DFT results

PBEsol gives FeMgLiO3 in Imm2 (remark: doubtful: it relaxed to a cell whose proportions differ from the given one's by over 8%) a calculated band gap of 0.42 eV.
r²SCAN predicts that Fe2Ni3Cu in P4/mmm has a density of states within about 0.2 eV of the Fermi level of 0.616 states/eV per atom, a spin polarisation near the Fermi level of -57.07 % and a largest spin moment on one atom of 2.869 μB.